Simulation summary

| compound | symmetry | system | theory | remark | valence band maximum below the vacuum level [eV] |
|---|---|---|---|---|---|
| ZrPtSe$_{2}$Te$_{2}$ | Cm, monoclinic | two-dimensional crystal, 1-layer-thick film | r²SCAN | doubtful | 5.09 |
| (101) Rb$_{2}$TeCl$_{6}$ surface | I4/m, tetragonal | 5.9 Å thick | GGA-PBEsol | - | 6.18 |
| (010) YAsSe surface | Pnma, orthorhombic | 7.7 Å thick | GGA-PBEsol | - | 4.94 |
| Pb₃SSeTe(100) slab | C2/m | thickness t = 19.5 Å | optB86b-vdW | - | 4.62 |
| (11-20) LuCuO$_{2}$ surface | R-3m, rhombohedral | 6.8 Å thick | AM05 | - | 4.06 |
| (11-20) Cs$_{2}$KI$_{3}$ surface | P-3m1, trigonal | 10.5 Å thick | HSE12s | - | 5.93 |
| (11-20) InAlSbAs surface | P3m1, trigonal | 4.3 Å thick | GGA-PBEsol | - | 5.37 |
| CsNaZnS$_{2}$ | - | slab model of the (001) surface, film thickness ~8 Å, plane indexed on the ordered lattice, Te replacing the outermost S atoms | HSEsol | - | 5.35 |
| (001) BaSiSe$_{3}$ surface | C2/m, monoclinic | 5.3 Å thick | HSE | - | 5.82 |
| (11-20) KLiHgF$_{6}$ surface | P312, trigonal | 8.1 Å thick | mBEEF | doubtful: the cells may differ in a second way, such as a distortion that only some of them made, so their differences needn't come from the stated change | 8.19 |
| SiS | Cmc2$_{1}$, orthorhombic | two-dimensional crystal, number of layers: 2 | r²SCAN+D3(BJ) | - | 5.06 |
| SbS$_{2}$ | - | two-dimensional crystal | GGA-PBEsol | - | 4.76 |
| (10-10) LiGaPb$_{2}$O$_{6}$ surface | P-31m, trigonal | 9.3 Å thick | HSEsol | - | 7.48 |
| (110) defect wurtzite HC$_{2}$N$_{3}$ surface | - | 11.6 Å thick | r²SCAN+D3(BJ)-ATM | - | 6.83 |
| Ge$_{2}$STe | - | two-dimensional crystal | HSE12 | doubtful | 4.45 |
| (010) Ag$_{2}$HgSiSe$_{3}$Te surface | Cm, monoclinic | 4.2 Å thick | r²SCAN | - | 5.54 |
| (010) Pb$_{3}$S$_{2}$Se surface | Immm, orthorhombic | 12.0 Å thick | r²SCAN | - | 4.64 |
| KInS | Cmcm | (001) surface, 6.0 Å film | r²SCAN+rVV10 | - | 4.03 |
| (11-20) InBP$_{2}$ surface | P3m1, trigonal | 5.4 Å thick | PBEsol+D3 | - | 4.81 |
| YZnAsO | R-3m | (11-20) surface, 5.9 Å film | HSE | - | 4.55 |
| (001) LiAlH$_{4}$ surface | I4$_{1}$/a, tetragonal | 5.2 Å thick | GGA-PBEsol | - | 6.34 |
| MnS2O6F2 | P-3 | sheet, 2 layers | r²SCAN+rVV10 | - | 6.49 |
| (010) LuYO$_{4}$ surface | Cm, monoclinic | 7.3 Å thick | GGA-PBEsol | - | 4.24 |
| AgCl | - | (001) film, about 8 Å thick, with Na for the outermost Ag | GGA-PBEsol | - | 4.62 |